DFT (PBEsol) run on VW3Cr2B4 (C2), neutral B vacancy (site 1 of 3), 30-atom cell, from the pure elements (remark: doubtful: it relaxed to a cell whose proportions differ from the given one's by over 8%) finished: formation energy E_f = 1.7 eV
r²SCAN+SOC run on MgSc2Ge2 (P4/mbm), neutral Mg vacancy, pure-element reservoirs, 30-atom supercell (remark: doubtful: it includes the strain energy of another functional's geometry) finished: formation energy E_f = 1.9 eV
r²SCAN+D3(BJ)-ATM run on In4NPAs2 (P-42m), neutral As vacancy, pure-element reservoirs, 32-atom supercell finished: formation energy E_f = 1.8 eV
rev-vdW-DF2 run on AgAuS2 (P21/c), neutral Au vacancy, 32-atom cell, from the pure elements (remark: doubtful: it includes the strain energy of another functional's geometry) finished: formation energy E_f = 2.0 eV